Simulation summary

Q: What does rev-vdW-DF2 give for the reaction MoO2F2(g) + 2 H2(g) + 2/3 NH3(g) → Mo(s) + 1/3 N2(g) + 2 H2O(g) + 2 HF(g) (remark: this method missed its lab check, putting depositions too far uphill)?
A: The electronic energy change of the reaction, ΔE is 0.99 eV, the ΔG_rxn (200 °C, each gas at 1 bar) is 0.76 eV, the ΔG_rxn (300 °C, each gas at 1 bar) is 0.65 eV and the ΔG_rxn (400 °C, each gas at 1 bar) is 0.54 eV.

Task: estimate the r²SCAN+rVV10//rev-vdW-DF2 result for the reaction Ru(C2H5)Cp(CO)2(g) + 19/3 O3(g) → Ru(s) + 7 CO2(g) + 2 CO(g) + 5 H2O(g) (remark: this method missed its lab check, putting depositions too far uphill).
Answer: electronic energy change of the reaction, ΔE -48.75 eV, ΔG_rxn (200 °C, each gas at 1 bar) -53.01 eV, ΔG_rxn (300 °C, each gas at 1 bar) -53.93 eV and ΔG_rxn (400 °C, each gas at 1 bar) -54.84 eV